DFT results

| Compound | Space group | Case | expt. | Theory | Remark | Result |
|---|---|---|---|---|---|---|
| Fe2SnS4 | Pnma | - | - | r2SCAN | - | average volume per atom 19.9 A^3/atom |
| Tl5SbO5 | Cmc21 | - | - | r2SCAN | - | total magnetic moment per atom 0.00 Bohr magnetons per atom |
| Y4GeS3 | Pm-3m | (100) surface | - | r2SCAN | - | γ_surf 0.74 J m-2 |
| Y(OH)S | P21/m | - | - | r2SCAN | - | modulus of rigidity 34 GPa; Young modulus 89 GPa |
| In2AsP | P-4m2 | (112) surface | - | r²SCAN+rVV10 | - | γ_surf 0.76 J m-2 |
| KNbO(P2O7) | P21/c | - | - | r2SCAN | without LO-TO splitting | ω_max(Γ) 1291 cm-1 |
| Sr2Ir | Fm-3m | - | - | r2SCAN | - | theoretical density 6.51 g cm⁻³; formation energy ΔE_cp relative to the most competing phases 156 meV/atom; atomization energy per atom 3.68 eV atom⁻¹; total density of states (TDOS) at E_F 1.02 per eV per atom |
| P4Se3 | Pnma | - | - | r²SCAN+D4 | - | theoretical density 3.18 g cm⁻³; formation energy ΔE_cp relative to the most competing phases 23 meV/atom |
| Ba2CuO2Cl | R-3m | wavelength: 248, thickness: 2000, diameter: 80, bias: 5, gap: HSE06, bands: semilocal, electron mobility: 11, permittivity: 11 | - | a photodiode's simulation (drift-diffusion from r²SCAN and HSE06, with an input set by hand) | with an input set by hand | photodetector bandwidth 0.95 GHz; QE at 248 nm 100 %; bandwidth-efficiency product 0.95 GHz; saturation current density J_sat 80.2 A/cm² |
| LaThTe6 | Amm2 | - | - | r2SCAN | - | transport spin polarization (negative if minority spins dominate) 0.00 %; smallest principal plasma frequency 0.17 eV; maximum directional plasma frequency ω_p,max 6.71 eV; ρλ product 22.0 10⁻¹⁶ Ω m²; ρλ along the best axis 14.6 10⁻¹⁶ Ω m²; rms electron velocity at the Fermi level 13.34 10⁵ m/s |
| chalcopyrite cadmium tin diphosphide | - | - | formation enthalpy -89.8 kJ/mol | r2SCAN | - | formation energy per atom -0.18 eV atom⁻¹ |
| stannum indium sulfide | R3m | gap: own, wavelength: 589, thickness: 500 | - | r²SCAN with independent particles and HSEsol's gap | - | spread of the absorption onset energy E_onset between polarisations 0.04 eV; linear absorption coefficient at a wavelength of 589 nm 0.71 per μm; maximum theoretical power conversion efficiency (PCE) of a solar absorber layer 500 nm thick 15.3 %; IPA optical dielectric constant 6.46 |
| Sc3Ni3Zn(011) surface | Cmcm | spin polarisation off | - | r2SCAN | - | γ_surf 1.61 J m-2 |
| Fe2VAl | Fm-3m | - | - | r²SCAN, at 300 K with vibrations | - | V(300 K) from r2SCAN with phonon contributions 11.41 A^3/atom |
| zirconium digermanide | Cmcm | - | - | r2SCAN | - | formation energy per atom -0.63 eV atom⁻¹ |
| CuNbO3F | P-1 | - | - | r²SCAN+U+rVV10 | - | total magnetic moment per atom 0.00 Bohr magnetons per atom |
| ZnInAsSe | R3m | - | - | TASK | - | calculated min. direct gap minus E_g (TASK mGGA) 0.00 eV |
| La2Pd2O7 | Fd-3m | (110) surface | - | r²SCAN+rVV10 | may be polar | γ_surf 1.52 J m-2 |
| Nd3Ni2Ge2 | Pbcm | - | - | r2SCAN | - | theoretical density 7.84 g cm⁻³; formation energy ΔE_cp relative to the most competing phases 59 meV/atom; total density of states (TDOS) at E_F 0.61 per eV per atom |
| Ti4MoSe4 | I4/m | - | - | r²SCAN, from the optical spectrum | - | free-carrier plasma frequency ω_p 2.43 eV |
| chalcopyrite CuBSe2 | - | - | - | r²SCAN+rVV10 | - | average volume per atom 16.7 A^3/atom |
| Li2Cu3Si | R-3m | - | - | r2SCAN | - | total magnetic moment per atom 0.00 Bohr magnetons per atom |
| ScTi2N3 | I4/mmm | - | - | r2SCAN | - | phonon-limited resistivity along the most conductive direction at 300 K 29.02 uOhm cm |
| BiSc3Te2 | R-3m | - | - | r²SCAN+rVV10, with independent particles | - | 365 nm k value of the film 1.61; film n at 365 nm 2.81 |